r2SCAN meta-GGA run on AlSr3Ge3 in C2/m finished: (ρλ)_max (worst transport axis) = 123 ×10⁻¹⁶ Ω m²
r2SCAN meta-GGA run on Sr2Ag3In4Sn in P-4m2 finished: (ρλ)_max (worst transport axis) = 27.4 ×10⁻¹⁶ Ω m²
r2SCAN meta-GGA run on PdNi2B in Cmcm finished: (ρλ)_max (worst transport axis) = 10.2 ×10⁻¹⁶ Ω m²
r2SCAN meta-GGA run on GaNi5B2 in Immm finished: (ρλ)_max (worst transport axis) = 18.4 ×10⁻¹⁶ Ω m²
r2SCAN meta-GGA run on AgPt2Hf in P4/mmm finished: (ρλ)_max (worst transport axis) = 30.4 ×10⁻¹⁶ Ω m²
r2SCAN meta-GGA run on Al6Ag2Ba in P4/mmm finished: (ρλ)_max (worst transport axis) = 31.7 ×10⁻¹⁶ Ω m²
r2SCAN meta-GGA run on Ga5Ag12Sr2 in R-3m finished: (ρλ)_max (worst transport axis) = 22.6 ×10⁻¹⁶ Ω m²
r2SCAN meta-GGA run on Mn2Pd9Al in P4/mmm finished: (ρλ)_max (worst transport axis) = 22.5 ×10⁻¹⁶ Ω m²
r2SCAN meta-GGA run on Ta2Mn3Fe in P63/mmc finished: (ρλ)_max (worst transport axis) = 26.1 ×10⁻¹⁶ Ω m²
r2SCAN meta-GGA run on AgIr2Y4 in R-3m finished: (ρλ)_max (worst transport axis) = 15.2 ×10⁻¹⁶ Ω m²
r2SCAN meta-GGA run on CuPaGeO in P4/nmm finished: (ρλ)_max (worst transport axis) = 136 ×10⁻¹⁶ Ω m²
r2SCAN meta-GGA run on PaSi2 in P6/mmm finished: (ρλ)_max (worst transport axis) = 15.5 ×10⁻¹⁶ Ω m²